Relaxed structures from a DFT study of interstitial H in amorphous In-Ga-Sn-Zn oxide (In:Ga:Sn:Zn = 2:1:1:2)

They can include metastable forms and reference structures, such as a clean host or a free molecule. Learned potentials proposed many of the starting structures, and made any amorphous part.

A periodic cell (Ga10HIn20O85Sn10Zn20, charge +1), relaxed in HSE06:
146
Lattice="12.1197 0 0 0 12.1197 0 0 0 12.1197" pbc="T T T"
O 3.1 1.871 0.008
In 7.699 11.155 0.024
In 1.368 3.079 0.25
Ga 8.792 7.298 0.161
O 6.917 7.108 0.292
Zn 1.919 0.067 0.437
O 8.929 9.307 0.431
O 4.562 5.407 0.564
Zn 0.186 6.782 0.565
Zn 5.554 8.354 0.594
O 6.952 0.949 0.69
O 11.447 3.166 0.703
Zn 4.944 1.494 0.919
O 4.483 11.694 0.97
O 2.123 7.189 1.123
Zn 8.309 3.035 1.495
O 6.833 4.459 1.611
O 11.598 8.198 1.707
O 9.458 1.384 1.808
O 9.253 6.671 1.824
Ga 0.13 9.928 1.771
O 1.931 10.585 1.853
O 10.745 11.049 1.904
Ga 4.915 4.364 2.046
Zn 2.741 8.795 2.015
O 2.004 3.876 2.102
Ga 11.061 4.048 2.237
Ga 9.226 10.006 2.181
O 7.555 10.822 2.16
O 0.846 1.026 2.288
O 4.739 8.851 2.275
O 4.811 2.625 2.443
O 11.928 5.664 2.44
Zn 5.397 10.753 2.412
Zn 7.727 0.599 2.627
Zn 2.012 5.849 2.617
O 9.313 4.134 2.834
Zn 7.828 5.725 2.829
In 10.886 0.816 3.187
O 4.106 5.533 3.245
Sn 10.724 7.17 3.17
Sn 1.397 2.633 3.519
O 9.578 8.927 3.59
O 11.521 2.926 3.702
O 6.711 7.117 3.7
O 0.293 9.876 3.742
O 2.645 7.749 3.773
In 1.667 11.646 3.794
Sn 4.768 7.569 3.883
Zn 4.515 1.431 3.953
O 5.151 11.779 3.956
O 7.547 1.554 4.228
O 2.59 1.323 4.371
O 9.415 11.802 4.383
O 9.551 6.376 4.643
Zn 8.224 8.076 4.73
O 1.727 4.172 4.824
O 11.941 7.391 4.834
O 12.041 0.238 4.85
In 9.617 4.21 4.936
O 7.462 4.693 4.956
In 3.748 4.602 5.15
Sn 1.328 8.686 5.12
H 3.501 9.945 5.059
In 10.704 10.33 5.075
Zn 6.705 2.963 5.205
O 2.585 10.329 5.165
O 4.783 2.838 5.332
O 4.774 9.072 5.318
O 4.798 6.372 5.576
Zn 5.49 10.943 5.619
Sn 8.389 0.666 5.865
Ga 6.637 6.065 5.877
O 9.438 2.526 6.15
O 7.222 7.72 6.327
O 9.627 8.973 6.259
O 0.157 9.875 6.349
O 11.046 4.824 6.493
In 10.663 7.057 6.512
O 7.224 11.087 6.517
O 2.147 7.636 6.603
Zn 11.822 0.701 6.669
Zn 4.088 7.894 6.701
O 6.848 1.666 6.843
In 1.051 4.274 6.792
Zn 4.601 1.918 7.037
O 3.189 4.452 7.133
O 9.889 0.072 7.167
O 4.521 12.08 7.172
O 6.3 5.199 7.516
O 0.211 2.467 7.567
In 8.101 9.183 7.622
In 10.364 3.292 7.908
O 9.378 6.822 8.124
O 11.864 7.938 8.218
Ga 0.053 9.92 8.165
O 0.679 11.887 8.16
Zn 7.083 2.873 8.346
O 1.034 5.571 8.388
Ga 1.592 7.403 8.369
In 2.927 11.382 8.413
In 6.316 11.917 8.44
Sn 4.488 5.086 8.543
O 3.982 7.127 8.456
O 5.098 3.05 8.577
O 1.838 9.564 8.759
O 8.576 3.976 8.869
In 7.648 6.094 8.896
O 2.695 1.236 9.096
O 7.163 8.113 9.139
O 7.97 10.713 9.089
O 4.74 10.321 9.239
Sn 9.478 12.059 9.161
O 7.825 1.195 9.328
O 10.748 10.378 9.277
Sn 0.682 1.358 9.453
O 10.688 1.589 9.509
Zn 10.734 6.871 9.477
In 5.259 8.274 9.712
O 10.936 4.772 9.777
Ga 0.702 4.842 10.015
O 5.783 5.919 10.019
O 3.337 4.634 10.13
O 5.364 0.662 10.294
In 3.977 2.503 10.304
O 1.116 3.1 10.263
O 1.621 7.302 10.259
Ga 9.4 4.161 10.578
In 1.979 9.209 10.893
O 2.691 11.137 10.973
Zn 7.158 1.867 11.051
O 8.347 5.578 11.093
O 10.382 7.54 11.236
In 10.549 9.684 11.227
Sn 4.644 11.167 11.174
O 5.873 3.285 11.33
O 9.513 11.755 11.263
O 0.386 0.823 11.448
O 3.99 8.252 11.387
In 3.012 6.231 11.535
O 6.146 9.939 11.611
O 8.929 2.814 11.684
O 1.038 5.236 11.783
Sn 6.381 5.197 11.802
In 10.543 1.382 12.044
O 0.317 9.841 11.952

A periodic cell (Ga10HIn20O85Sn10Zn20, charge -1), relaxed in r2SCAN:
146
Lattice="12.1197 0 0 0 12.1197 0 0 0 12.1197" pbc="T T T"
In 1.376 2.996 0.194
O 6.871 7.14 0.236
Ga 8.76 7.231 0.178
In 7.626 11.273 0.187
Zn 2.154 0.047 0.406
O 11.443 3.202 0.547
O 4.593 5.388 0.515
O 8.866 9.248 0.462
Zn 0.313 6.663 0.614
Zn 5.593 8.469 0.599
O 4.318 11.772 0.785
O 6.899 1.087 0.865
Zn 4.938 1.587 0.891
O 1.993 10.126 1.117
O 2.21 6.983 1.252
Zn 8.235 2.714 1.558
O 6.806 4.416 1.635
O 11.706 8.146 1.628
Ga 0.185 9.91 1.573
O 9.623 1.286 1.704
O 9.239 6.701 1.878
O 2.008 3.781 2.044
Ga 4.929 4.382 2.03
O 10.841 10.974 1.973
Ga 11.023 3.982 2.113
Zn 2.726 8.644 2.068
Ga 9.279 9.978 2.153
O 7.645 10.795 2.215
O 4.771 8.886 2.285
O 1.019 0.918 2.428
O 11.92 5.589 2.403
O 4.685 2.649 2.487
Zn 4.563 10.879 2.475
O 9.291 4.045 2.721
Zn 2.035 5.655 2.682
Zn 7.864 5.623 2.813
Zn 7.23 0.35 2.992
In 10.946 0.738 3.142
Sn 10.802 7.165 3.135
O 4.144 5.579 3.23
H 3.087 10.994 3.228
Sn 1.416 2.629 3.534
O 11.526 2.909 3.63
O 9.685 8.916 3.583
O 0.573 9.96 3.693
O 6.786 7.082 3.841
O 5.43 11.993 3.816
Sn 4.837 7.671 3.936
O 2.767 7.904 3.905
Zn 4.459 1.517 4.054
O 7.741 1.719 4.177
In 1.764 11.71 4.256
O 9.435 11.793 4.377
O 9.634 6.351 4.615
O 2.576 1.517 4.713
O 1.767 4.336 4.689
In 9.704 4.155 4.801
O 7.505 4.642 4.819
O 12.05 7.491 4.771
Zn 8.337 7.995 4.802
O 11.988 0.265 4.956
In 10.739 10.308 4.991
In 3.804 4.631 5.121
Sn 1.464 8.808 5.234
Zn 6.707 2.954 5.263
O 4.807 2.864 5.431
O 5.024 9.069 5.413
Zn 5.34 10.985 5.527
O 4.797 6.408 5.604
Ga 6.648 6.014 5.713
Sn 8.463 0.721 5.836
O 2.542 10.497 5.874
O 9.552 2.626 6.198
O 11.261 4.88 6.239
O 9.554 8.95 6.213
O 7.2 11.123 6.337
In 10.781 7.108 6.445
O 0.009 9.745 6.369
O 7.424 7.447 6.536
Zn 11.635 0.931 6.703
In 1.116 4.332 6.748
O 2.167 7.612 6.707
Zn 4.111 8.007 6.74
O 6.963 1.681 6.828
O 4.541 0.085 6.986
Zn 4.061 2.053 7.139
O 3.205 4.351 7.124
O 9.859 0.119 7.185
O 6.33 5.034 7.346
In 7.976 9.392 7.484
O 0.124 2.597 7.638
In 10.341 3.791 7.851
O 9.659 6.162 7.945
In 2.838 11.247 7.935
O 0.586 11.901 8.09
Ga 12.057 9.991 8.177
In 6.259 0.005 8.273
Zn 7.067 2.955 8.294
O 11.745 7.943 8.272
O 1.009 5.635 8.403
O 4.218 7.158 8.44
Sn 4.584 5.12 8.496
Ga 1.49 7.528 8.461
O 5.095 3.057 8.55
In 7.697 6.175 8.553
O 2.752 1.271 8.713
O 1.695 9.554 8.767
O 8.518 4.022 8.967
O 7.811 10.856 8.972
O 7.423 8.168 9.149
O 4.754 10.283 9.05
O 10.517 10.353 9.128
Sn 9.392 0.01 9.172
O 7.819 1.314 9.317
Sn 0.747 1.341 9.4
Zn 10.711 6.744 9.466
O 10.781 1.441 9.698
In 5.457 8.31 9.737
O 10.984 4.633 9.846
O 6.011 5.865 9.906
Ga 0.778 4.789 9.987
O 3.404 4.751 10.071
O 5.37 0.711 10.217
In 3.952 2.548 10.235
O 1.365 3.076 10.158
O 1.624 7.414 10.353
Ga 9.389 4.086 10.663
O 2.658 11.274 10.717
Sn 4.606 11.163 10.949
Zn 7.122 1.874 11.04
In 1.864 9.377 11.008
O 10.225 7.5 11.115
In 10.279 9.609 11.059
O 9.384 11.704 11.249
O 5.831 3.265 11.34
O 8.445 5.462 11.391
O 4.081 8.287 11.357
O 0.588 0.925 11.52
In 3.075 6.305 11.516
O 6.152 10.034 11.552
O 8.885 2.684 11.682
O 1.109 5.195 11.738
O 0.008 9.968 11.737
Sn 6.434 5.17 11.78
In 10.601 1.311 11.958
O 3.187 1.936 12.066

A periodic cell (Ga10HIn20O85Sn10Zn20, charge -1), relaxed in HSE06:
146
Lattice="12.1197 0 0 0 12.1197 0 0 0 12.1197" pbc="T T T"
In 1.381 3.003 0.184
O 6.874 7.136 0.219
Ga 8.751 7.231 0.179
In 7.635 11.268 0.211
Zn 2.161 0.056 0.401
O 11.459 3.209 0.545
O 4.601 5.386 0.503
O 8.869 9.26 0.475
Zn 5.592 8.461 0.593
Zn 0.346 6.636 0.66
O 4.299 11.797 0.784
O 6.917 1.077 0.871
Zn 4.946 1.609 0.865
O 1.979 10.098 1.111
O 2.238 6.962 1.249
Zn 8.272 2.709 1.546
O 6.811 4.435 1.624
O 11.723 8.133 1.647
Ga 0.179 9.899 1.569
O 9.675 1.293 1.697
O 9.247 6.716 1.878
Ga 4.949 4.396 2.025
O 10.848 10.956 1.995
O 1.975 3.748 2.056
Ga 11.039 3.968 2.118
Zn 2.72 8.628 2.078
Ga 9.285 9.972 2.161
O 7.667 10.801 2.23
O 4.767 8.879 2.288
O 1.011 0.909 2.436
O 11.914 5.585 2.412
O 4.702 2.662 2.464
Zn 4.531 10.88 2.466
O 9.306 4.041 2.722
Zn 2.086 5.616 2.654
Zn 7.875 5.622 2.803
Zn 7.192 0.34 3.001
In 10.962 0.723 3.148
Sn 10.808 7.16 3.139
O 4.127 5.556 3.232
H 3.046 10.946 3.228
Sn 1.399 2.605 3.547
O 11.526 2.906 3.633
O 9.688 8.905 3.583
O 0.567 9.963 3.722
O 6.762 7.081 3.83
O 5.401 11.987 3.812
Sn 4.831 7.692 3.944
O 2.772 7.927 3.929
Zn 4.461 1.539 4.026
O 7.736 1.684 4.2
In 1.764 11.707 4.268
O 9.478 11.795 4.411
O 9.645 6.343 4.606
O 2.591 1.503 4.681
O 1.771 4.282 4.724
In 9.706 4.163 4.797
O 7.506 4.645 4.808
O 12.033 7.515 4.785
Zn 8.337 7.981 4.785
O 12.02 0.313 4.954
In 10.744 10.279 4.98
In 3.797 4.62 5.127
Sn 1.456 8.822 5.248
Zn 6.73 2.95 5.279
O 4.82 2.869 5.423
O 5.021 9.068 5.421
Zn 5.342 10.99 5.53
O 4.786 6.403 5.577
Ga 6.635 6.014 5.687
Sn 8.467 0.711 5.845
O 2.528 10.507 5.891
O 9.525 2.659 6.193
O 9.552 8.944 6.213
O 11.264 4.892 6.25
O 7.208 11.12 6.32
In 10.769 7.107 6.444
O 0.003 9.77 6.375
O 7.421 7.444 6.502
Zn 11.641 0.925 6.712
O 2.153 7.641 6.723
Zn 4.098 7.983 6.731
O 6.973 1.662 6.843
In 1.117 4.33 6.767
O 4.551 0.073 7.018
Zn 4.104 2.042 7.132
O 3.21 4.372 7.127
O 9.851 0.161 7.206
O 6.319 5.043 7.325
In 7.962 9.393 7.454
O 0.109 2.613 7.648
In 10.333 3.804 7.835
O 9.629 6.175 7.931
In 2.827 11.26 7.944
O 0.589 11.92 8.102
Ga 12.05 10.009 8.178
In 6.266 0 8.29
Zn 7.081 2.938 8.306
O 11.732 7.945 8.263
O 1.013 5.638 8.411
O 4.247 7.138 8.43
O 5.103 3.057 8.548
Sn 4.595 5.112 8.493
In 7.671 6.19 8.512
Ga 1.466 7.536 8.465
O 2.743 1.27 8.734
O 1.677 9.575 8.775
O 7.826 10.857 8.937
O 8.53 4.019 8.956
O 7.365 8.175 9.09
O 4.745 10.29 9.076
O 10.528 10.375 9.145
Sn 9.391 0.012 9.18
O 7.815 1.298 9.335
Sn 0.744 1.351 9.405
Zn 10.682 6.756 9.451
O 10.788 1.42 9.713
In 5.43 8.324 9.716
O 10.968 4.657 9.837
O 6.042 5.823 9.889
Ga 0.75 4.791 9.986
O 3.432 4.741 10.068
O 5.365 0.708 10.219
In 3.965 2.551 10.226
O 1.336 3.086 10.157
O 1.649 7.433 10.347
Ga 9.378 4.093 10.652
O 2.666 11.252 10.739
In 1.842 9.385 11.006
Sn 4.606 11.174 10.961
Zn 7.138 1.875 11.058
O 10.148 7.538 11.069
In 10.263 9.627 11.062
O 4.107 8.257 11.346
O 9.369 11.707 11.251
O 5.839 3.259 11.351
O 8.446 5.442 11.423
O 0.594 0.928 11.511
In 3.087 6.301 11.497
O 6.142 10.066 11.583
O 8.907 2.683 11.674
O 1.125 5.202 11.725
O 12.109 9.945 11.742
Sn 6.437 5.17 11.772
In 10.617 1.32 11.949
O 3.184 1.959 12.043

A periodic cell (Ga10In20O85Sn10Zn20), relaxed in r2SCAN:
145
Lattice="12.1197 0 0 0 12.1197 0 0 0 12.1197" pbc="T T T"
In 7.635 11.193 0.002
In 1.412 3.024 0.223
Ga 8.853 7.265 0.173
O 6.952 7.154 0.261
O 8.937 9.298 0.417
Zn 1.939 0.077 0.519
O 4.627 5.46 0.513
Zn 0.186 6.852 0.457
Zn 5.589 8.407 0.526
O 11.487 3.172 0.628
O 7.067 1.08 0.694
O 4.728 11.73 0.831
Zn 5.037 1.551 0.888
O 2.154 7.199 1.138
Zn 8.286 2.995 1.397
O 6.86 4.478 1.578
O 9.561 1.382 1.775
O 11.712 8.229 1.753
Ga 0.256 9.955 1.85
O 9.294 6.713 1.868
O 2.065 10.62 1.92
O 10.806 11.009 1.904
Ga 4.949 4.402 1.999
Zn 2.801 8.803 2.012
O 2.073 3.863 2.055
O 7.551 10.832 2.138
O 0.998 1.049 2.25
Ga 11.071 4.047 2.153
O 4.834 8.853 2.247
Ga 9.239 9.996 2.167
O 4.814 2.658 2.436
O 11.966 5.65 2.395
Zn 5.365 10.794 2.383
Zn 1.994 5.797 2.53
Zn 7.883 0.622 2.585
O 9.325 4.094 2.747
Zn 7.899 5.671 2.803
In 11.034 0.775 3.113
O 4.104 5.584 3.187
Sn 10.822 7.18 3.187
Sn 1.433 2.662 3.507
O 11.546 2.936 3.644
O 9.625 8.934 3.588
O 6.765 7.011 3.817
O 2.738 7.937 3.831
O 0.459 9.945 3.805
O 4.521 11.683 3.836
Sn 4.803 7.605 3.896
Zn 4.558 1.472 3.967
In 1.997 11.631 4.001
O 7.282 1.347 4.207
O 9.451 11.825 4.285
O 2.594 1.471 4.548
O 9.633 6.339 4.633
O 1.709 4.3 4.747
O 0 0.231 4.827
O 7.524 4.56 4.836
Zn 8.317 7.981 4.786
In 9.708 4.159 4.867
O 12.02 7.454 4.861
In 10.73 10.34 5.038
In 3.749 4.587 5.087
Sn 1.439 8.792 5.236
Zn 6.713 2.891 5.252
O 4.802 2.84 5.353
O 5.056 8.964 5.408
Zn 5.102 10.915 5.535
O 4.778 6.329 5.572
Ga 6.631 5.945 5.681
O 2.592 10.481 5.733
Sn 8.374 0.593 5.79
O 9.517 2.449 6.057
O 9.542 8.982 6.207
O 7.082 11.064 6.317
O 0.039 9.782 6.4
O 11.09 4.8 6.456
In 10.715 7.091 6.527
O 7.436 7.377 6.465
Zn 11.756 0.731 6.608
O 2.199 7.58 6.635
Zn 4.138 7.906 6.707
In 1.058 4.287 6.754
O 6.969 1.653 6.851
O 4.515 0.129 6.988
Zn 4.111 2.103 7.101
O 3.212 4.221 7.118
O 9.875 12.104 7.108
O 6.293 5.019 7.351
In 7.916 9.351 7.434
O 0.227 2.455 7.531
In 10.367 3.294 7.882
In 2.832 11.275 7.857
O 0.62 11.857 8.083
O 9.56 6.663 8.177
Ga 12.116 9.909 8.208
In 6.264 0.005 8.26
Zn 7.079 2.965 8.276
O 11.879 7.925 8.268
O 1.124 5.569 8.382
O 4.053 7.1 8.448
Ga 1.608 7.426 8.398
Sn 4.543 5.061 8.501
In 7.644 6.204 8.528
O 5.114 3.022 8.577
O 1.808 9.558 8.737
O 2.757 1.195 8.844
O 8.59 4.041 8.824
O 7.855 10.841 8.947
O 7.208 8.201 9.024
O 4.643 10.353 9.074
Sn 9.446 12.07 9.129
O 7.89 1.303 9.297
O 10.7 10.364 9.316
Sn 0.757 1.32 9.381
O 10.735 1.556 9.48
Zn 10.806 6.856 9.565
In 5.314 8.36 9.662
O 11.024 4.687 9.757
O 5.962 5.881 9.882
Ga 0.784 4.794 9.993
O 3.402 4.676 10.109
O 5.415 0.718 10.204
O 1.302 3.058 10.194
In 3.965 2.495 10.265
O 1.619 7.343 10.293
Ga 9.423 4.215 10.528
In 2.021 9.277 10.867
Zn 7.179 1.916 10.978
Sn 4.634 11.21 11
O 2.682 11.197 11.073
O 8.476 5.604 11.226
O 9.483 11.756 11.248
O 5.883 3.297 11.344
O 10.562 7.515 11.345
O 4.028 8.267 11.337
In 10.602 9.731 11.306
O 0.444 0.85 11.42
O 6.159 9.935 11.422
In 3.043 6.261 11.522
O 8.961 2.836 11.62
Sn 6.455 5.232 11.735
O 1.089 5.22 11.764
In 10.56 1.407 11.942
O 0.386 9.897 12.006
O 3.175 1.854 12.102

A periodic cell (Ga10HIn20O85Sn10Zn20, charge +1), relaxed in r2SCAN:
146
Lattice="12.1197 0 0 0 12.1197 0 0 0 12.1197" pbc="T T T"
In 7.579 11.249 0.129
In 1.447 3.056 0.232
Ga 8.851 7.253 0.162
Zn 2.021 0.026 0.347
O 6.946 7.121 0.302
Zn 0.146 6.785 0.447
O 8.986 9.221 0.414
O 4.579 5.375 0.509
Zn 5.647 8.456 0.562
O 7.049 1.159 0.764
O 11.554 3.032 0.752
O 4.745 11.735 0.751
Zn 5.023 1.555 0.854
O 2.089 7.004 1.116
Zn 8.233 2.893 1.464
O 6.841 4.433 1.576
O 2.251 10.466 1.638
O 9.588 1.349 1.841
O 9.317 6.676 1.841
O 11.779 8.248 1.772
Ga 0.386 9.974 1.835
Zn 2.756 8.57 1.881
Ga 4.93 4.355 2.011
O 10.949 11.031 1.979
O 2.095 3.833 2.09
Ga 9.384 9.992 2.096
O 7.769 10.84 2.149
Ga 11.058 3.998 2.195
O 4.735 8.845 2.216
Zn 4.28 10.803 2.319
O 4.74 2.609 2.425
O 11.933 5.62 2.391
O 1.175 0.947 2.619
Zn 1.949 5.757 2.679
Zn 7.993 0.524 2.768
O 9.301 4.059 2.769
Zn 7.88 5.667 2.766
In 11.102 0.811 3.171
O 4.184 5.562 3.199
Sn 10.828 7.178 3.156
Sn 1.496 2.741 3.636
O 9.691 8.967 3.578
O 11.582 2.941 3.713
O 6.783 7.057 3.693
O 2.715 7.755 3.747
Sn 4.835 7.576 3.843
O 0.688 10.03 3.786
O 4.2 11.81 3.934
Zn 5.017 1.456 3.959
O 7.1 1.35 4.246
In 1.969 11.882 4.349
O 9.391 11.923 4.312
O 9.63 6.379 4.61
Zn 8.292 8.054 4.64
O 1.728 4.542 4.676
O 11.988 7.55 4.842
In 9.686 4.193 4.867
O 7.526 4.632 4.92
O 11.963 0.109 4.983
In 10.705 10.375 4.995
O 2.305 1.739 5.141
In 3.8 4.61 5.087
Sn 1.526 8.7 5.102
O 4.834 2.849 5.331
O 4.838 9.017 5.298
Zn 6.752 2.988 5.451
Zn 5.097 10.931 5.532
O 4.831 6.365 5.569
Sn 8.323 0.604 5.842
Ga 6.678 6.033 5.783
O 2.422 10.502 5.911
O 9.448 2.488 6.064
O 7.398 7.613 6.285
O 9.654 9.052 6.253
H 0.855 10.531 6.322
O 7.046 11.062 6.277
O 11.084 4.826 6.417
O 0.095 9.89 6.431
In 10.665 7.095 6.489
O 2.179 7.572 6.593
Zn 11.63 0.816 6.705
In 1.052 4.285 6.698
Zn 4.131 7.909 6.69
O 6.955 1.651 6.918
O 4.479 0.101 6.993
Zn 3.918 2.07 6.971
O 3.185 4.243 7.078
O 9.808 0.03 7.173
O 6.316 5.149 7.438
In 7.951 9.337 7.428
O 0.148 2.495 7.574
In 10.329 3.377 7.875
In 2.863 11.26 8.025
O 9.514 6.627 8.133
O 0.557 11.825 8.138
O 11.858 7.93 8.216
In 6.228 12.1 8.249
O 1.074 5.562 8.346
Ga 12.078 9.88 8.306
Zn 7.017 2.905 8.411
O 3.98 7.093 8.423
Ga 1.608 7.413 8.377
O 5.056 3.024 8.497
Sn 4.506 5.057 8.487
O 2.701 1.201 8.811
In 7.671 6.132 8.779
O 1.776 9.515 8.757
O 8.55 3.992 8.873
O 7.818 10.832 8.905
O 7.195 8.152 8.994
O 4.685 10.278 9.036
Sn 9.399 12.055 9.191
O 10.613 10.31 9.325
Sn 0.706 1.29 9.418
O 7.86 1.281 9.37
Zn 10.8 6.827 9.513
O 10.717 1.505 9.578
O 10.993 4.665 9.735
In 5.303 8.264 9.67
Ga 0.774 4.752 9.948
O 5.835 5.941 9.957
O 3.341 4.631 10.068
O 5.371 0.694 10.168
In 3.946 2.456 10.204
O 1.259 3.016 10.208
O 1.613 7.302 10.278
Ga 9.422 4.18 10.564
In 2.032 9.229 10.892
Sn 4.676 11.14 10.944
O 2.717 11.174 10.871
Zn 7.204 1.914 11.043
O 8.415 5.631 11.091
O 5.894 3.305 11.249
O 10.585 7.44 11.325
In 10.598 9.673 11.298
O 9.44 11.722 11.304
O 4.021 8.259 11.368
O 6.214 9.925 11.429
O 0.464 0.796 11.475
In 3.02 6.196 11.501
O 8.994 2.846 11.697
O 1.039 5.157 11.724
Sn 6.411 5.216 11.764
In 10.561 1.354 11.984
O 0.381 9.895 11.971
O 3.164 1.828 12.07

A periodic cell (Ga10HIn20O85Sn10Zn20, charge +1), relaxed in HSE06:
146
Lattice="12.1197 0 0 0 12.1197 0 0 0 12.1197" pbc="T T T"
In 7.639 11.242 0.142
In 1.438 3.057 0.221
Ga 8.858 7.253 0.161
Zn 2.142 0.029 0.319
O 6.959 7.123 0.279
O 9.012 9.223 0.415
O 4.59 5.371 0.494
Zn 0.157 6.785 0.455
Zn 5.646 8.449 0.558
O 7.017 1.104 0.749
O 4.504 11.785 0.732
Zn 5.01 1.561 0.841
O 11.556 3.027 0.759
O 2.105 6.971 1.108
Zn 8.266 2.901 1.464
O 6.853 4.441 1.558
O 2.235 10.411 1.611
O 9.599 1.339 1.849
O 9.327 6.695 1.844
O 11.796 8.241 1.788
Ga 0.393 9.972 1.83
Zn 2.754 8.533 1.894
Ga 4.949 4.367 2.004
O 10.965 11.028 1.993
O 2.061 3.792 2.102
Ga 9.414 9.98 2.097
Ga 11.077 3.987 2.208
O 4.729 8.84 2.217
O 7.805 10.831 2.154
Zn 4.237 10.793 2.322
O 4.768 2.623 2.412
O 11.928 5.619 2.402
O 1.173 0.931 2.679
Zn 1.956 5.715 2.655
Zn 7.879 5.683 2.747
Zn 8.023 0.501 2.799
O 9.318 4.069 2.771
In 11.112 0.802 3.185
O 4.178 5.556 3.193
Sn 10.838 7.179 3.162
O 6.768 7.079 3.645
O 9.71 8.971 3.587
Sn 1.486 2.723 3.66
O 11.584 2.926 3.716
Sn 4.834 7.582 3.842
O 2.723 7.762 3.769
O 0.699 10.035 3.797
Zn 5.023 1.462 3.944
O 4.193 11.813 3.937
O 7.11 1.346 4.258
O 9.398 11.93 4.346
In 1.958 11.887 4.393
O 9.632 6.393 4.601
Zn 8.273 8.053 4.59
O 1.736 4.512 4.692
O 11.98 7.566 4.847
In 9.666 4.219 4.858
O 7.515 4.653 4.924
O 11.95 0.107 5.005
In 10.709 10.376 5.006
In 3.801 4.613 5.083
Sn 1.52 8.706 5.1
O 2.302 1.738 5.162
O 4.839 2.86 5.319
O 4.838 9.012 5.291
Zn 6.763 2.987 5.449
O 4.841 6.361 5.546
Zn 5.082 10.928 5.539
Ga 6.68 6.045 5.802
Sn 8.32 0.614 5.86
O 2.41 10.5 5.927
O 9.402 2.536 6.059
O 7.398 7.639 6.244
O 9.661 9.074 6.274
H 0.868 10.516 6.334
O 7.049 11.072 6.285
O 11.092 4.847 6.384
O 0.093 9.897 6.438
In 10.645 7.12 6.48
O 2.157 7.589 6.599
Zn 11.634 0.82 6.734
In 1.056 4.284 6.705
Zn 4.106 7.893 6.666
O 6.948 1.64 6.928
O 4.474 0.082 7.026
Zn 3.944 2.06 6.954
O 3.19 4.28 7.07
O 9.795 0.083 7.198
In 7.938 9.344 7.41
O 6.318 5.178 7.45
O 0.105 2.524 7.589
In 10.316 3.45 7.83
O 9.497 6.582 8.102
In 2.857 11.268 8.065
O 11.836 7.93 8.218
O 0.561 11.836 8.159
O 1.056 5.558 8.346
Ga 12.072 9.883 8.305
In 6.237 12.085 8.256
Zn 7.018 2.879 8.432
O 3.998 7.082 8.402
Ga 1.576 7.412 8.372
O 5.051 3.035 8.479
Sn 4.509 5.062 8.479
O 2.685 1.206 8.83
In 7.664 6.138 8.797
O 1.761 9.515 8.754
O 8.553 3.974 8.868
O 7.834 10.83 8.893
O 7.169 8.154 8.963
O 4.704 10.268 9.055
Sn 9.403 12.054 9.204
O 10.615 10.314 9.327
O 7.862 1.26 9.39
Sn 0.705 1.281 9.451
Zn 10.772 6.811 9.496
O 10.742 1.449 9.647
In 5.282 8.25 9.644
O 10.973 4.667 9.732
Ga 0.747 4.746 9.942
O 5.835 5.949 9.956
O 3.357 4.63 10.056
O 5.359 0.692 10.154
In 3.955 2.467 10.18
O 1.228 3.021 10.206
O 1.642 7.304 10.265
Ga 9.409 4.158 10.556
O 2.725 11.155 10.803
In 2.034 9.225 10.881
Sn 4.678 11.15 10.941
Zn 7.219 1.906 11.065
O 8.411 5.614 11.081
O 5.936 3.326 11.207
O 10.563 7.438 11.308
In 10.604 9.655 11.28
O 9.461 11.712 11.313
O 4.034 8.256 11.352
O 0.518 0.806 11.511
In 3.024 6.184 11.485
O 6.2 9.992 11.512
O 9.013 2.83 11.704
O 1.038 5.159 11.709
Sn 6.416 5.22 11.751
In 10.592 1.342 11.986
O 3.178 1.904 12.037
O 0.374 9.847 11.955
